Calculated properties

CaFeO(AsO4) (P212121) was studied in r2SCAN+U, where its largest atomic magnetic moment equals 3.83 Bohr magnetons, its spontaneous magnetization equals 0.00 T and its energy gain of the FM state over the most stable alternative spin configuration equals -82 meV per magnetic atom.
Within r2SCAN, Zn3Al2S6 (R3) is found to have a D_calc of 3.22 g/cm³, a signed distance to the hull of all other phases (positive above) of 25 meV/atom and an atomisation energy per atom of 3.76 eV/atom.